- YRu2P2 (space group I4/mmm): SG4 density of electronic states g(E) within roughly 0.2 eV on either side of the Fermi level 0.382 states/eV per atom
- Mg2Hg2SSe3 (space group P3m1), on the lattice of Cd2Hg2SSe3: HISS+SOC theoretical VBM–CBM gap 1.17 eV
- Ag2CuGeS4 (space group I-4): PET-OMat-S (machine-learned potential) bulk modulus K 62 GPa
- TaCrC (space group P3m1): r²SCAN E_form -0.25 eV atom⁻¹
- Rh2Ni2MgIn3 (space group Fmmm): HSE06 average volume per atom 15.5 A^3/atom
- LiBS2 (lithium metathioborate) (space group I-42d): vdW-DF2 bulk modulus K 68 GPa
- In6GaP4As3 (space group R3m): HISS theoretical VBM–CBM gap 1.09 eV
- CuAu-ordered GaAlN2, at 12 GPa: r²SCAN minimum optical phonon frequency ω_min at the Γ point (imaginary modes negative) 272.5 cm^-1, directionally averaged lattice thermal conductivity κL at 300 K 198.8 W/m·K, κph(300 K) perpendicular to the c axis 218.2 W/m·K, isotropic average of the lattice thermal conductivity tensor at 300 K in the absence of isotopic disorder 220.2 W/m·K